First-principles data

CdMnSeTe (#160), +2% uniaxial deformation along [0001] by DFT (PBEsol) (remark: not the ground state) -> max. atomic spin moment m$_{s}$ 4.247 μB, energy difference ΔE with respect to the unstrained lattice 1.725 meV per atom, stress along the uniaxial loading direction (positive for tension) 0.994 GPa
In$_{2}$GaPAs$_{2}$ (#8) by DFT (PBEsol) -> K$_{0}$ 63 GPa
HgZnSSe (#156), (0001)-plane biaxial strain: -1.5% by DFT (PBE) -> a-axis length 4.058 Å, c-axis lattice parameter 27.73 Å, theoretical density 6.333 g/cc, ⟨d$_{NN}$⟩ 2.472 Å, shortest Zn–neighbor distance in the first coordination shell 2.340 Å, longest Zn bond length in the first coordination shell 2.493 Å
ZrAlB$_{4}$ (#47), (001)-plane biaxial strain: +2% by DFT (PBE) (remark: without LO-TO splitting) -> top zone-centre optical mode 932 cm-1
D022 MoAl$_{3}$, -0.8% uniaxial deformation along [110] by EAM (force field) (remark: doubtful: it relaxed to a cell whose proportions differ from the given one's by over 8%) -> energy difference ΔE with respect to the unstrained lattice 0.210 meV per atom, stress along the uniaxial loading direction (positive for tension) -0.526 GPa
FePt2Ni4 (R-3m), -2.4% biaxial strain in the (0001) plane by DFT (r2SCAN) -> electronic density of states near the Fermi level (within about 0.2 eV) 0.980 states/eV per atom, degree of spin polarisation around E$_{F}$ -69.92 %, max. atomic spin moment m$_{s}$ 3.104 μB
InGaAl2Se6 (R3) by DFT (PBEsol) (remark: doubtful: the gap is so narrow that the bands may be inverted) -> harmonic average of the effective mass of holes over crystal directions 0.478 m₀
InGa$_{2}$PAs$_{2}$ (#44), (001)-plane biaxial strain: -3% by HSE06@PBE -> calculated min. direct gap 1.176 eV